Computed values

With DFT-PBEsol, we obtain for a neutral Cu vacancy in Mn2CuGe (space group P4/mmm) (32-atom cell) a D(E) averaged from about 0.4 eV below to about 0.4 eV above EF of 0.678 states/eV per atom, a spin polarization ratio near the Fermi energy of -14.95 %, a total magnetic moment per cell of 41.04 Bohr magnetons and a maximum site-projected spin moment of 2.634 Bohr magnetons.